First-principles data

Crystal, Symmetry, Theory, Plasma frequency [eV], Rms Fermi velocity [×10⁵ m/s], Resistivity times mean free path [×10⁻¹⁶ Ω m²], Lowest plasma frequency [eV], Highest plasma frequency [eV], Resistivity times mean free path along best axis [×10⁻¹⁶ Ω m²]
Co4Ni2Rh3, C2/m, r2SCAN, 4.98, 3.46, 8.58, 4.59, 5.18, 7.40